Task: estimate the PBEsol result for the (001) surface of rock-salt CaS (Fm-3m) (5.6 Å film).
Answer: mean distance to the nearest neighbour 2.769 Å, distance between the film's outermost nuclei 2.903 Å and shortest distance between two atoms 2.769 Å

Q: What does PBEsol give for a nanosheet of ordered TaSe1.25S0.75?
A: The mean distance to the nearest neighbour is 2.504 Å, the height between the outermost atoms is 3.475 Å, the lattice constant a is 6.763 Å, the lattice constant b is 11.69 Å, the mean distance from S to its 3 nearest neighbours is 2.445 Å and the mean distance from Se to its 3 nearest neighbours is 2.597 Å.

Q: What does PBEsol give for the Al4NiZn (100) surface (No. 97) (12.1 Å thick layer)?
A: The mean distance to the nearest neighbour is 2.443 Å, the distance between the film's outermost nuclei is 10.61 Å and the shortest distance between two atoms is 2.369 Å.

Q: What does PBE give for the ordered Sc0.6In0.4N (100) surface (No. 12) (4.7 Å thick layer)?
A: The mean distance to the nearest neighbour is 2.143 Å, the distance between the film's outermost nuclei is 3.594 Å and the shortest distance between two atoms is 2.054 Å.

Task: estimate the PBE+D3(BJ) result for a nanosheet of STaTe (No. 160) (2L).
Answer: mean distance to the nearest neighbour 2.577 Å, height between the outermost atoms 9.724 Å and mean spacing of the layers 6.340 Å

Q: What does r2SCAN give for the Ge2NiPd (100) surface (No. 31) (7.0 Å thick layer)?
A: The mean distance to the nearest neighbour is 2.365 Å, the distance between the film's outermost nuclei is 5.203 Å and the shortest distance between two atoms is 2.286 Å.

Q: What does PBEsol give for the B2CoNi (001) surface (No. 11) (5.3 Å thick layer)?
A: The mean distance to the nearest neighbour is 1.891 Å, the distance between the film's outermost nuclei is 4.111 Å and the shortest distance between two atoms is 1.789 Å.

Q: What does r2SCAN give for the (101) surface plane of argutite (GeO2) (9.7 Å thick layer)?
A: The mean distance to the nearest neighbour is 1.814 Å, the distance between the film's outermost nuclei is 8.984 Å and the shortest distance between two atoms is 1.756 Å.

Q: What does PBEsol give for the AlIn2Sb3 (11-20) surface (No. 156) (9.1 Å thick layer)?
A: The mean distance to the nearest neighbour is 2.738 Å, the distance between the film's outermost nuclei is 7.619 Å and the shortest distance between two atoms is 2.656 Å.

Q: What does PBE+D3(BJ) give for a nanosheet of Pt3S5Se (No. 146) (2L)?
A: The mean distance to the nearest neighbour is 2.406 Å, the height between the outermost atoms is 7.433 Å and the mean spacing of the layers is 4.834 Å.

Task: estimate the PBEsol result for the Ti (11-20) surface (No. 191) (6.8 Å thick layer).
Answer: mean distance to the nearest neighbour 2.628 Å, distance between the film's outermost nuclei 4.391 Å and shortest distance between two atoms 2.543 Å

Q: What does r2SCAN give for the (010) surface of Na6ZnGe2 (C2/m) (7.8 Å film)?
A: The mean distance to the nearest neighbour is 2.767 Å, the distance between the film's outermost nuclei is 6.015 Å and the shortest distance between two atoms is 2.355 Å.

Q: What does r2SCAN give for the AsBr2KSn2 (11-20) surface (No. 187) (8.3 Å thick layer)?
A: The mean distance to the nearest neighbour is 2.929 Å, the distance between the film's outermost nuclei is 7.269 Å and the shortest distance between two atoms is 2.779 Å.

Q: What does PBEsol give for the ordered Zr0.2Ti0.8N (100) surface (No. 12) (4.4 Å thick layer)?
A: The mean distance to the nearest neighbour is 1.932 Å, the distance between the film's outermost nuclei is 3.256 Å and the shortest distance between two atoms is 1.880 Å.

Task: estimate the PBEsol result for the EuP2Zn2 (11-20) surface (No. 164) (8.0 Å thick layer).
Answer: mean distance to the nearest neighbour 2.472 Å, distance between the film's outermost nuclei 6.185 Å and shortest distance between two atoms 2.352 Å

Q: What does PBE give for the Ge2N2O (010) surface (No. 36) (8.8 Å thick layer)?
A: The mean distance to the nearest neighbour is 1.786 Å, the distance between the film's outermost nuclei is 7.380 Å and the shortest distance between two atoms is 1.733 Å.

Task: estimate the PBEsol result for the Heusler Co2MnSi (110) surface (No. 225) (3.9 Å thick layer).
Answer: mean distance to the nearest neighbour 2.342 Å, distance between the film's outermost nuclei 2.302 Å and shortest distance between two atoms 2.327 Å

Task: estimate the PBEsol result for the (010) surface of Hf2NiCu (Amm2) (6.4 Å film).
Answer: mean distance to the nearest neighbour 2.530 Å, distance between the film's outermost nuclei 4.948 Å and shortest distance between two atoms 2.468 Å

Task: estimate the rVV10 result for a nanosheet of MgSiTe3 (No. 160) (3L).
Answer: mean distance to the nearest neighbour 2.824 Å, height between the outermost atoms 27.66 Å and mean spacing of the layers 10.30 Å

Task: estimate the PBE result for the R-Nb2O5 (100) surface (13.0 Å thick layer).
Answer: mean distance to the nearest neighbour 1.866 Å, distance between the film's outermost nuclei 11.08 Å and shortest distance between two atoms 1.783 Å

Task: estimate the PBE result for a (010) surface slab of Si2Ti (~10 Å thick, outermost Si replaced by Al).
Answer: mean distance to the nearest neighbour 2.526 Å, height between the outermost atoms 9.654 Å and distance from a replaced site to the nearest atom of the rest of the film 2.570 Å

Task: estimate the PBE+D3(BJ) result for a nanosheet of 4Hc-Se2Ta (3L).
Answer: mean distance to the nearest neighbour 2.596 Å, height between the outermost atoms 15.86 Å and mean spacing of the layers 6.245 Å

Task: estimate the PBEsol result for the ordered Hf0.5Zr0.5Se2 (11-20) surface (No. 166) (9.9 Å thick layer).
Answer: mean distance to the nearest neighbour 2.615 Å, distance between the film's outermost nuclei 9.129 Å and shortest distance between two atoms 2.600 Å

Q: What does PBE+D3(BJ) give for a nanosheet of HfNbSe4 (No. 10) (layer count 1)?
A: The mean distance to the nearest neighbour is 2.623 Å, the height between the outermost atoms is 3.295 Å, the lattice constant a is 3.567 Å and the lattice constant b is 6.209 Å.

Q: What does PBEsol give for the ordered Sc0.5Al0.5N (11-20) surface (No. 156) (8.3 Å thick layer)?
A: The mean distance to the nearest neighbour is 1.901 Å, the distance between the film's outermost nuclei is 6.894 Å and the shortest distance between two atoms is 1.811 Å.

Q: What does PBEsol give for the CCr2NNb2 (110) surface (No. 99) (6.4 Å thick layer) (remark: doubtful)?
A: The mean distance to the nearest neighbour is 2.009 Å, the distance between the film's outermost nuclei is 4.672 Å and the shortest distance between two atoms is 1.930 Å.

Task: estimate the r²SCAN+D3(BJ) result for a sheet of Sn2S3Se (P21/m) (2 layers).
Answer: mean distance to the nearest neighbour 2.583 Å, height between the outermost atoms 9.361 Å and mean spacing of the layers 6.075 Å

Q: What does PBE give for a (111) surface slab of Fe3Pt (~9 Å thick, outermost Fe replaced by Ni)?
A: The mean distance to the nearest neighbour is 2.525 Å, the height between the outermost atoms is 6.397 Å and the distance from a replaced site to the nearest atom of the rest of the film is 2.500 Å.

Task: estimate the PBEsol result for the CuOSY (11-20) surface (No. 160) (5.7 Å thick layer).
Answer: mean distance to the nearest neighbour 2.119 Å, distance between the film's outermost nuclei 4.402 Å and shortest distance between two atoms 2.040 Å

Q: What does PBEsol give for the (110) surface of EuZn3 (Fm-3m) (7.0 Å film)?
A: The mean distance to the nearest neighbour is 2.763 Å, the distance between the film's outermost nuclei is 5.296 Å and the shortest distance between two atoms is 2.653 Å.

Q: What does PBEsol give for the Ag2Cu3Ni (100) surface (No. 12) (11.9 Å thick layer)?
A: The mean distance to the nearest neighbour is 2.546 Å, the distance between the film's outermost nuclei is 10.77 Å and the shortest distance between two atoms is 2.467 Å.

Task: estimate the PBE result for the Cs2O (11-20) surface (No. 166) (8.5 Å thick layer).
Answer: mean distance to the nearest neighbour 2.677 Å, distance between the film's outermost nuclei 6.893 Å and shortest distance between two atoms 2.618 Å